Simulation summary

With DFT-PBEsol, we obtain for Cl substituting for Cu at the Σ5 (310)[001] symmetric tilt grain boundary in θ-CuAl2 (one solute atom per 0.91 nm²) (remark: not checked against measurements; the solute relaxes over 1 Å off that site) a segregation energy from its most stable form, off the lattice sites beside an empty Cu site, in bulk CuAl2 (negative if bound) (most stable site) of -0.82 eV. With HSE06 on r2SCAN geometries, we obtain for an O atom (bonded to 2 In and 2 Zn; 3.67 Å from the defect) at an O vacancy with one H 3.6 Å away (charge -1; as H on metal; the missing O was bonded to 2 In and 2 Zn; the metals nearest to the vacant site are In at 1.8 Å, In at 2.1 Å, Zn at 2.3 Å, Zn at 2.4 Å and In at 3.5 Å) in amorphous mixed oxide of indium, gallium and zinc in the atomic proportions 1:1:4 (remark: such values missed their lab check; a learned potential made the glass; it may ionize in a larger cell; metals trap two of the electrons, and in HSE06 such forms are almost never as stable as charge +1) a quadrupole coupling C_Q of ¹⁷O of 3.58 MHz. Calculations on a surface Ta atom (bonded to 10 Ta, and to F of the adsorbate; 0.1 Å above the adsorbate-free surface's top heavy atom; one of 2 alike) beside reacted HF (split into F (on Ta) and H (on Ta)) on bare (110)-oriented tantalum surface (coverage 0.81 per nm²) with r2SCAN on r2SCAN+rVV10 geometries (remark: other products may be lower) yield a Bader charge of Ta (ground state) of 0.10 e and a Bader charge of Ta (with the core hole, counting its charge) of -0.56 e. Calculations on CH4 adsorbed on zinc-blende ZnS(110), with one H2S for each top Zn, a third of them split into SH and H (coverage 0.82 per nm², intact) with ωB97M-V//r2SCAN+rVV10 (remark: not checked against measurements) yield an adsorption energy (negative if bound) of -0.20 eV. Calculations on a perovskite superlattice with BaTiO3 and BaSnO3 layered parallel to the (110) plane (1 and 1 cation planes in turn, stress-free, space group P4mm, pseudocubic axes a ≤ b) with DFT-PBEsol (remark: the same calculation in PBEsol on the r2SCAN+rVV10 structure missed its lab check) yield an optical permittivity along a of 5.23, an optical permittivity along b of 5.23 and an optical permittivity along c of 4.99. With PBE0-D3(BJ)/SMD//B3LYP-D4, we obtain for aqueous etching of the Si-P bond in a SiF3-PH2 cluster modelling P-doped silicon by anionic OH⁻ (3 further explicit waters, etchant at 1 mol/L, associative path) (remark: this method missed its lab check; in ωB97M-V/SMD it lies below a neighboring minimum, so is no barrier from that side) a Gibbs energy of the third transition state relative to the separated reactants (H transfer, 25 °C) of -40.0 kJ/mol. Calculations on an Al atom (bonded to 3 N at 1.81 to 1.82 Å; 2.4 Å from the defect's centre; 5.7 Å into the Al0.25Ga0.75N from the interface at the metal face (0001) of Al0.25Ga0.75N) at an N vacancy (charge +3; 5.8 Å into the Al0.25Ga0.75N from the interface at the N face (000-1) of Al0.25Ga0.75N) in a stack of Si3N4 on the polar faces of Al0.25Ga0.75N with HSE06 ΔSCF (remark: atoms' shifts narrowly missed their lab check; one small model of the interface; the frozen core made Al's shifts 12% off in test molecules) yield a core-level Al 2p binding-energy shift (relative to the same atom without the defect) of 1.90 eV. Calculations on a zero-bias MIM junction of FE Hf0.5Zr0.5O2(001) (Pca2_1) with Mo(110) on both sides (8 cation planes thick, ordered alloy, bcc Mo strained to fit the film, single domain, polarization counted from cubic fluorite, with Sn in place of all the outermost cations at its top interface, polarized away from the top interface, planes counted from the interface that the polarization points away from) with r2SCAN+rVV10 (remark: not checked against measurements; an interface reacted) yield a mean cation Bader charge in cation plane 1 of 1.79 e, a mean cation Bader charge in cation plane 2 of 2.67 e, a mean cation Bader charge in cation plane 3 of 2.67 e, a mean cation Bader charge in cation plane 4 of 2.67 e, a mean cation Bader charge in cation plane 5 of 2.67 e and a mean cation Bader charge in cation plane 6 of 2.67 e. With r2SCAN + T-matrix and Boltzmann transport, we obtain for the As(i) defect in cubic MgO (Fm-3m) (charge -1, no free-carrier scattering) (remark: this method missed its lab check on dopants that give free carriers; the defect's scattering is probably a little low) a threshold defect concentration (lowering the lattice thermal conductivity at 300 K by 10%) of 8.9e+18 cm⁻³ and a threshold defect concentration (lowering the lattice thermal conductivity at 300 K by 50%) of 1.2e+20 cm⁻³. Calculations on an O atom (bonded to 2 Ga and 1 Zn at 1.81 to 1.94 Å) (the higher in coupling of 2 such) in gallium zinc oxide (amorphous, 5 Ga per 1 Zn) (defect-free, quenched sample 5) with r2SCAN with semicore states (remark: such values missed their lab check; a learned potential made the glass) yield a quadrupole coupling C_Q of ¹⁷O of 5.70 MHz. With hybrid DFT (HSE06), we obtain for an N dangling bond (backed by three Ga) with added F near the interface of Si3N4 on the polar faces of GaN (1.0 Å into the GaN from interface 2, the N face, (000-1), of GaN against Si3N4) (remark: one site in one model; the passivant doesn't stay bonded at the defect; the defect moves or rebonds away from this site; its depth differs with its charge; this method missed its lab check) an isotropic N-14 hyperfine coupling of the atom with the most spin (charge state -1) of 41.1 MHz. With PBEsol on HSE06 geometries, we obtain for Si on Hf's site next to W on Hf's site in monoclinic HfO2 (P21/c) (charge +1, spin 1/2, about C1 symmetry, nucleus: Hf with 7 O at 2.06 to 2.28 Å, 3.43 Å from the atom with the most spin) a net spin on the atom (in its Voronoi cell) of 0.009 electrons. Calculations on an N atom (bonded to 2 C and Ta, and to Si of the surface; one of 2 alike) of intact adsorbed Ta(NtBu)(NEt2)3 on bare Si(100) in the p(2×2) buckled-dimer reconstruction (coverage 0.42 per nm²) with r2SCAN ΔSCF on r2SCAN+rVV10 geometries (remark: its lab check passed, but had no case like this; at best metastable, as a reacted form is lower) yield a core-level N 1s binding energy (from the vacuum level of the adsorbate-free surface, calibrated to one measured line) of 404.09 eV. With DFT (r2SCAN), we obtain for (10-10) cleavage of hexagonal MoC (P-6m2) (WC-type structure) (remark: this method missed its lab check; leaves out plastic flow and lattice trapping) a Griffith mode-I fracture toughness (lowest over the crack front's directions) of 1.88 MPa m^0.5 and a Griffith mode-I fracture toughness (highest over the crack front's directions) of 1.99 MPa m^0.5. Calculations on Al(Ga)–Li(Ga) in beta-Ga2O3 (charge 0, spin 1, on the Ga site with 4 O at a mean 1.84 Å and the Ga site with 6 O at a mean 2.00 Å, about C1 symmetry, nucleus: Ga with 4 O at 1.81 to 1.89 Å, 1.89 Å from the atom with the most spin) with DD-PBE0 on HSE06 geometries yield a quadrupole coupling eQVzz/h of ⁶⁹Ga of -24.7 MHz and a net spin on the atom (in its Voronoi cell) of -0.006 electrons. With RPBE//rev-vdW-DF2, we obtain for dissociation of adsorbed SiH2I2 into SiH2I* and I* on the Co/Si-terminated (100) surface of CoSi at a Cp precoverage of 1.9 nm⁻² (1.56 nm² cell) (remark: it may split as it lands; the barrier may be too high, as the path starts above the reactants' lowest state) an activation barrier from the adsorbed reactant of 0.57 eV. With r2SCAN on HSE06 geometries, we obtain for N on O's site next to Y on Zr's site in HfZrO4 (Pc) (polar orthorhombic phase, Hf and Zr in alternate (001) planes, charge +3, spin 1/2, on the O site with 1 Hf and 2 Zr at a mean 2.11 Å, about C1 symmetry, nucleus: O with 1 N at 1.33 Å, 2 Hf at 2.24 to 2.25 Å and 1 Zr at 2.69 Å, 1.33 Å from the atom with the most spin) a quadrupole coupling eQVzz/h of ¹⁷O of -11.5 MHz and a net spin on the atom (in its Voronoi cell) of 0.209 electrons. With PBEsol on HSE06 geometries, we obtain for F on O's site next to Ge on La's site in hexagonal La2O3 (P-3m1) (charge +1, spin 1/2, on the O site with 6 La at a mean 2.73 Å, about Cs symmetry, nucleus: O with 1 Ge at 1.93 Å and 3 La at 2.50 to 2.58 Å, 1.93 Å from the atom with the most spin, mean of 2 alike) (remark: this charge is never the stable one) an isotropic ¹⁷O hyperfine coupling a of -93.6 MHz, an axial ¹⁷O hyperfine coupling b (A∥ = a + 2b) of -18.5 MHz, a quadrupole coupling eQVzz/h of ¹⁷O of -4.47 MHz and a net spin on the atom (in its Voronoi cell) of 0.138 electrons. With rev-vdW-DF2, we obtain for the adsorbed Ni atom on suspended single-layer penta-PdS2 (remark: such values missed their lab check) a transition level above valence band (0/-1) of 1.09 eV, a transition level below conduction band (0/-1) of 0.21 eV and a transition level relative to the vacuum level (0/-1) of -4.69 eV. Calculations on an ordered monolayer of the phosphonic acid C12H11O3P (R-PO(OH)2 → RPO3H* + ½ H2, R = biphenyl-4-yl) on bare (111)-oriented gold surface (4.58 molecules per nm², 2 per cell) with optB88-vdW on rev-vdW-DF2 geometries (remark: not checked against measurements; without the herringbone reconstruction) yield a reaction energy per molecule (from the uncoated surface and the gas, negative if favourable) of -1.48 eV. Calculations on B(Ga)–Sc(Ga) in wurtzite GaN (P63mc) (charge +1, spin 1/2, about Cs symmetry, nucleus: Ga with 4 N at 1.92 to 1.94 Å, 1.94 Å from the atom with the most spin, mean of 2 alike) with PBEsol on HSE06 geometries (remark: the isotropic part lacks core polarization) yield an isotropic ⁶⁹Ga hyperfine coupling a of -82.7 MHz and an axial ⁶⁹Ga hyperfine coupling b (A∥ = a + 2b) of -1.93 MHz. With r2SCAN on HSE06 geometries, we obtain for the Mn(Si) defect in zinc blende SiC (3C polytype, charge +1, spin 1, about Td symmetry, nucleus: Mn with 4 C at 1.92 Å, part of the defect and with the most spin) (remark: may be spin-contaminated) a net spin on the atom (in its Voronoi cell) of 2.335 electrons. Calculations on an O atom (bonded to 1 In and 2 Ga; 3.60 Å from the defect) at interstitial H (charge +1; as a hydroxyl; nearest metals Ga at 2.4 Å, Ga at 2.5 Å, In at 2.5 Å, Ga at 2.6 Å and In at 2.8 Å) in amorphous In-Ga oxide (In:Ga = 1:2) with DFT (r2SCAN) (remark: such values missed their lab check; a learned potential made the glass) yield a quadrupole coupling C_Q of ¹⁷O of 5.12 MHz and a field-gradient asymmetry η of 0.29. With DFT (r2SCAN), we obtain for 3C-SiC:Be (F-43m, [Be] = 3.0×10²¹ cm⁻³, 6.25% of Si sites) (periodic array of neutral dopants, at the undoped r2SCAN lattice, site symmetry -43m) (remark: the same calculation in HSE06 missed its lab check; another form is close in energy, and other methods may prefer it) a change from spin-orbit coupling in the optical effective mass (undoped host with as many holes in rigid bands) of 1 %.